Computed values

Formula, Theory, Remark, Result
"non-crystalline iron-nickel-tantalum (51 at.% Fe, 29 at.% Ni and 20 at.% Ta)", r²SCAN, a learned potential made the glass, mass density ρm 10.64 g/cc; mean coordination 12.4; average bond length 2.630 Å; formation energy per atom (E_form) 0.0581 eV atom⁻¹
amorphous Si74Ba20Zr6 oxynitride with 63% N, r2SCAN+rVV10, a learned potential made the glass, mass density ρm 3.766 g/cc; elastic modulus (E) 120 GPa; mean cation coordination number 4.86; average bond length 2.136 Å; formation energy per atom (E_form) -1.87 eV atom⁻¹
silicon-tellurium glass (33 at.% Si and 67 at.% Te), r2SCAN with HSE06's shift, a learned potential made the glass, n(1550 nm) 2.893
Si32.5B1.7O62.5N3.3 glass, r²SCAN, a learned potential made the glass, static k value 3.99
amorphous La50Si37Al13 oxide, r²SCAN, a learned potential made the glass, formation energy per atom (ΔEf) -3.386 eV atom⁻¹
HZO glass (Hf:Zr = 82:18), r2SCAN with HSE06's shift, a learned potential made the glass, theoretical Tauc gap energy ET 5.26 eV; n(633 nm) 2.121
Si-Li-O glass (cation ratio Si:Li = 75:25), r2SCAN with HSE06's shift, a learned potential made the glass, theoretical Tauc gap energy ET 7.05 eV; n(633 nm) 1.498
Ti-Bi-Ta-O glass (cation ratio Ti:Bi:Ta = 62:24:14), r2SCAN+rVV10, a learned potential made the glass, mass density ρm 5.895 g/cc; elastic modulus (E) 92.6 GPa; mean cation coordination number 5.73; average bond length 2.046 Å; formation energy per atom (E_form) -2.86 eV atom⁻¹
"germanium-tellurium-selenium glass (30 at.% Ge, 36 at.% Te and 34 at.% Se)", r²SCAN, a learned potential made the glass, static k value 15.8
non-crystalline nickel-lanthanum (82 at.% Ni and 18 at.% La), r²SCAN, a learned potential made the glass, mass density ρm 8.272 g/cc; mean coordination 11.4; average bond length 2.702 Å; formation energy per atom (E_form) -0.0894 eV atom⁻¹
amorphous Ge30Se70, r²SCAN, a learned potential made the glass, static k value 7.64
amorphous Sb25Ge13Se37Te25, r2SCAN with HSE06's shift, a learned potential made the glass, n(1550 nm) 3.501
Si-B-Zn-O glass (cation ratio Si:B:Zn = 52:24:24), r2SCAN with HSE06's shift, a learned potential made the glass, theoretical Tauc gap energy ET 5.30 eV; n(633 nm) 1.528
"germanium-arsenic-tellurium glass (29 at.% Ge, 22 at.% As and 49 at.% Te)", r2SCAN+rVV10, a learned potential made the glass, mass density ρm 5.332 g/cc; elastic modulus (E) 24.2 GPa; mean coordination 2.84; average bond length 2.616 Å; formation energy per atom (E_form) 0.0684 eV atom⁻¹
Al-Hf-Ta-O glass (cation ratio Al:Hf:Ta = 41:38:21), r2SCAN+rVV10, a learned potential made the glass, mass density ρm 7.030 g/cc; elastic modulus (E) 142 GPa; mean cation coordination number 5.58; average bond length 1.977 Å; formation energy per atom (E_form) -3.36 eV atom⁻¹
"germanium-tellurium-selenium glass (21 at.% Ge, 19.8 at.% Te and 59.2 at.% Se)", a learned potential, -, ρ_mass 4.336 g/cc; atom density 29.93 atoms/nm³; mean coordination number ⟨r⟩ 2.44